DFT results

monoclinic Ga2S3 [Cc]
functional: DD-RSH-CAM with spin-orbit coupling
computed VBM–CBM gap: 3.53 eV
experiment: band gap 3.2 eV

CuF3 [R-3c, #167]
functional: hybrid DFT (HSE06)
computed VBM–CBM gap: 3.73 eV

Cs4O25W6Zn5 [R3, #146]
functional: DFT (r2SCAN)
computed VBM–CBM gap: 4.00 eV

Al3Cs3Sb4 [P21/c, #14]
functional: hybrid DFT (HSE06)
computed VBM–CBM gap: 1.57 eV

LiB3N [P-3m1]
functional: r²SCANh
computed VBM–CBM gap: 3.10 eV

BiInO4 [P2/c, #13]
functional: r²SCAN+rVV10
computed VBM–CBM gap: 0.28 eV

Ca15Sn16TeO48 [P1]
functional: B3LYP
computed VBM–CBM gap: 2.57 eV

GeLiN3Si [Cc, #9]
functional: G0W0 with spin-orbit coupling
computed VBM–CBM gap: 5.94 eV

La4Pb6S22Sr2V5 [P-1, #2]
functional: hybrid DFT (HSE06)
computed VBM–CBM gap: 0.79 eV

Ca2BiVO6 [Cmc21]
functional: hybrid DFT (HSE06)
computed VBM–CBM gap: 4.21 eV

Ca2I3SbSr [P4/mmm, #123]
functional: hybrid DFT (HSE06)
computed VBM–CBM gap: 1.85 eV

BCuF6 [P21/c, #14]
functional: hybrid DFT (HSE06)
computed VBM–CBM gap: 2.55 eV

CaPb2MgO6 [R-3]
functional: hybrid DFT (HSE06)
computed VBM–CBM gap: 2.59 eV

Ga2Mg2O3 [R-3m, #166]
functional: DFT (r2SCAN)
computed VBM–CBM gap: 0.31 eV

Cd3Cu8GaGdGe3Se12Te4 [Pm, #6]
functional: hybrid DFT (HSE06)
computed VBM–CBM gap: 1.06 eV

RbSm2CuS4 [Cmcm]
functional: hybrid DFT (HSE06)
remark: 4f levels left out
computed VBM–CBM gap: 1.87 eV